Calculated properties

compound, symmetry, case, measured, functional, remark, result
TiRhAs, "F-43m, #216", -, -, PBEsol, -, hole effective mass m_h* harmonically averaged over directions 0.587 mₑ; Hill-averaged shear modulus G_H 59.83 GPa; VRH-averaged elastic modulus E 160.9 GPa; elastic stiffness coefficient c11 228.7 GPa; elastic stiffness coefficient c12 144.8 GPa
ordered Cs0.25Rb0.75PbBr3, "Pm, #6", -, -, PBEsol, -, ΔE_f -1.40 eV atom⁻¹
Rb2Mg2PBi, "P4mm, #99", -, -, r²SCAN, without LO-TO splitting, highest Γ-point phonon frequency 291 cm-1
Cu4P, "I4/m, #87", -, -, HSE06, -, density of states within about 0.2 eV of the Fermi energy 0.221 states/eV per atom
GaGeO3, "P-31m, #162", -2.4% axial strain in the [11-20] direction, -, LDA, -, calculated energy band gap 2.65 eV
Mg2HgZn3Te6, "P3m1, #156", -, -, TASK, -, effective mass of electrons 0.16 mₑ
Ni2PdGe, "P4/mmm, #123", -, -, HSE06, -, cell volume per atom 12.3 Å³ per atom
Ta2O5, "C2/m, #12", -, "Ta2O5 (β, orthorhombic): formation enthalpy = -2047.3 kJ/mol", rSCAN, doubtful: it includes the strain energy of another functional's geometry, ΔE_f -2.94 eV atom⁻¹